We ran r2SCAN on MoCrNiRu [Pmmm] and found that its log moment slope with log volume is 4.02 and its hydrostatic bulk modulus is 231 GPa.